Calculated properties

With r2SCAN+rVV10, we obtain for the reaction Ta-O + HBr → Ta-Br + H-O of one molecule with one Ta-O bond in Ta₂O₅ in the amorphous state (after reaction at a single typical 1.9 Å bond, target Ta originally 6-fold coordinated by O, leaving O 3-fold by Ta at 125° and 140° to the bond) (remark: a learned potential made the glass; other bonds change too; the molecule splits at another bond first; the attacked bond doesn't fully break) a distance between the attacked Ta and the leaving O of 2.11 Å, a Ta(attacked)–Br(molecule) distance of 2.58 Å, an interatomic distance between the reacting molecule's Br and the migrating H of 5.12 Å and a d(O_leaving–H_transferred) of 0.98 Å.